First-principles data

* hexagonal molybdenum monophosphide (MoP) (P-6m2, no. 187), free-standing 1.11 nm thick (0001) film, 7 atomic planes, Mo termination on each side, ordered H adsorption on the top surface at 5.5 atoms nm⁻²: RPBE on rescaled r2SCAN geometries N(EF) per atom of the conductor 0.918 states/(eV atom)
* V_O defect in amorphous In-Ga oxide, In/Ga = 3/1, sample #2 (180 atoms), Fermi level at the CBM, relative to ½O2: r2SCAN (remark: a learned potential made the glass; not checked against measurements) E_f at the most stable site (q = +2) 1.19 eV, E_f at the most stable site (q = 0) 2.51 eV
* gas-phase complex formed between MoCl4 and (CH3)3CNH2 before protolysis releases HCl and leaves Mo((CH3)3CNH)Cl3, on the triplet surface: ωB97X-D3(BJ) Mo-Cl bond length (bond that breaks during the reaction) 2.26 Å, Mo-Cl Mayer bond order (bond broken by the reaction) 1.05, H-N bond length (bond that breaks during the reaction) 1.02 Å, H-N Mayer bond order (bond broken by the reaction) 0.95, distance between the Mo and N atoms that become bonded in the reaction 2.30 Å, Mayer bond order (MBO) of the Mo–N bond created during the reaction 0.40
* clean TiN (100) facet, bis(cyclopentadienyl)dihydridomolybdenum adsorbed on a full inhibitor layer of aniline (bound by aniline → C6H6N* + ½ H2; 4.5 per nm²), less one molecule per cell,, supercell area of 1.78 nm²: transition-state theory on optB88-vdW//r2SCAN+rVV10 (remark: not checked against measurements; with estimated vibrations) base-10 logarithm of the rate constant for desorption of the intact molecule in s⁻¹ at 150 °C 9.9, base-10 logarithm of the rate constant for desorption of the intact molecule in s⁻¹ at 250 °C 11.2, base-10 logarithm of the rate constant for desorption of the intact molecule in s⁻¹ at 350 °C 12.2
* fluorite-type CoSi2 (Fm-3m), Pd migration by the vacancy mechanism, path: the lowest for long-range travel, on Co's site, paired with a vacancy of Co: RPBE (remark: not checked against measurements) activation barrier for hopping 2.25 eV, migration volume ΔVm = ∂Em/∂P 3.2 Å^3, rate of change of the diffusion barrier with equibiaxial tensile strain in the (001) plane, lowest value over orientations -77 meV/%, dE_m/dε for in-plane biaxial strain, (001) plane (ε > 0 in tension, max. over orientations) 57 meV/%, smallest signed change in migration barrier per unit tensile strain over all orientations, uniaxial stress along [100] -58 meV/%, upper limit over orientations of the slope of hopping barrier versus tensile strain, uniaxial loading along [100] 24 meV/%
* random hcp Ru0.75Re0.25 alloy: r2SCAN average Bader charge on Re 0.25 e, average Bader charge on Ru -0.08 e
* polar orthorhombic (space group No. 29) ZrO2 with Ca on 3.12% of cation sites, compensating V_O on 1.56% and uncompensated V_O on 3.12% of O sites, zero stress, one Zr31CaO61 special quasirandom structure (SQS): PBEsol (remark: not checked against measurements) unit-cell parameter a 5.256 Å, cell length b 5.051 Å, lattice parameter c 5.076 Å
* gas-phase protolysis MoCp(CO)2(NO) + HCOOH → Mo(HCOO)(CO)2(NO) + CpH: ωB97X-D3(BJ) ΔS‡(298 K, 1 bar) relative to separated reactants on the singlet surface -173.2 J/(mol K), ΔE_ZPE (singlet TS minus separated reactants) -12.2 kJ mol⁻¹